We ran MS1 on the (1 1 0) face of Ca4ZnO5 (calcium zinc oxide) (space group I4) (10.4 Å slab) and found that its E_vac − E_CBM is 1.1 eV. We ran DFT (PBEsol) on TiMo2Si2C5 (space group P3m1) and found that its electronic density of states near the Fermi level (within about 0.4 eV) is 0.509 states/eV per atom. When Hg2Zn6SeS7 (space group Pm) (far pair) is calculated with HSE06 hybrid DFT, the calculated largest spacing between adjacent energy levels near the Fermi level is 2.146 eV, the calculated energy gap between occupied and unoccupied states is 2.146 eV and the binding energy Eb of the defect pair (negative for attraction) is -0.013 eV. When the S_Te defect in V2Te (vanadium telluride) (space group P4/nmm) (on 1 of 8 sublattice sites) is calculated with HSE06+D3(BJ), the electronic density of states near the Fermi level (within about 0.4 eV) is 0.505 states/eV per atom. We ran DFT (PBEsol) on the Ta_i^{×} defect in Sr2TaO4 (strontium tantalum oxide) (space group I4/mmm) (simulation box of 35 atoms) and found that its largest atomic shift in the host crystal is 1.386 Å. When Zn4HgSeTe4 (space group P1) is calculated with GW (G0W0 from HSE06), the calculated bandgap energy is 2.0 eV. We ran MACE-MPA-0 (machine-learned potential) on the (11-20) surface of Sc2Te3 (space group R-3) (3.5 Å film) and found that its surface energy per unit area is 0.5 J/m². We ran PET-MAD-S 1.6+D3(BJ) (machine-learned potential) on LiCdI3 (lithium cadmium iodide) (space group C2/m) (remark: without LO-TO splitting) and found that its highest optical phonon frequency at Γ is 268 cm⁻¹. We ran DFT (PBEsol) on a neutral Zr-on-Bi antisite in Zr6FeBi2 (space group P31m) (27-atom cell, from the pure elements) and found that its formation enthalpy is 2.0 eV. When U2N3 (space group P-3m1) is calculated with HSEsol, the net spin moment is 0.6 μB per atom. We ran HSE03 on the (1 1 0) face of SrMgLaIn intermetallic (space group F-43m) (14.0 Å slab) and found that its work function φ is 3.2 eV. We ran PET-OMat-S (machine-learned potential) on Co substituting for Au in A15 V3Au (space group Pm-3n) (1 in 8) and found that its energy of substitution is -0.4 eV. We ran r²SCAN+D3(BJ)-ATM on TiV2 intermetallic (space group I4/mmm) and found that its cell volume per atom is 14 Å^3/atom. We ran r2SCAN meta-GGA on an aluminium oxide(0 0 1) slab (space group P21/c) (7.5 Å slab) and found that its E_vac − E_CBM is 3.8 eV. Experiment gives Al2O3 (phase not stated) an electron affinity of 1.92 eV. When a slab model of the (110) surface of ErZn intermetallic (ca. 7 Å thick, outermost erbium exchanged for lutetium) is calculated with DFT (PBEsol), the max. atomic spin moment ms is 2.478 μ_B. We ran DFT (PBEsol) on CsBiN (cesium bismuth nitride) (space group C2/m) and found that its formation energy per atom is -0.3 eV/atom. We ran DFT (PBEsol) on a (11-20) film of HgAsP (about 9 Å thick (on the ordered crystal's own axes), with Sb for the outermost P) and found that its work function φ is 4.4 eV. When Cd4SSe2Te (space group I-42m) is calculated with Stillinger-Weber (force field), the shear modulus (VRH average) is 29.66 GPa, the Hill-averaged Young's modulus is 74.84 GPa, the elastic stiffness c11 is 84.68 GPa, the elastic stiffness c12 is 36.26 GPa, the elastic stiffness c13 is 36.25 GPa and the elastic stiffness c33 is 83.58 GPa. We ran r²SCAN+rVV10 on a GaAl3PSb3(11-20) slab (space group R3m) (10.6 Å slab) and found that its surface energy per unit area is 0.7 J/m². When Ag6InSb (space group Pmm2) is calculated with BLYP, the electronic density of states near the Fermi level (within about 0.4 eV) is 0.278 states/eV per atom. When SiGe3O8 (space group P-4) is calculated with RS-DDH, the absorption edge at α = 10 μm⁻¹ is 9.033 eV, the spectral reflectance at 589 nm is 3.753 %, the refractive index at a wavelength of 589 nm is 1.481, the absorption index k at 589 nm is 0.000, the refractive index at a wavelength of 193 nm is 1.575 and the absorption index k at 193 nm is 0.000. When the Ag_Pt^{×} defect in Mo9Pt2Ag intermetallic (space group P2/m) (24-atom supercell, elemental reference states) is calculated with optB88-vdW (remark: doubtful: it includes the strain energy of another functional's geometry), the formation enthalpy is 2.3 eV. We ran HSE06 hybrid DFT on the (1 0 1) face of Ti4CuBi2 intermetallic (space group I4/mcm) (4.4 Å slab) and found that its work function φ is 4.2 eV. We ran HSE06 hybrid DFT on LaAuS2 (lanthanum gold sulfide) (space group C2/m) (remark: doubtful: it includes the strain energy of another functional's geometry) and found that its formation energy per atom is -1.5 eV/atom.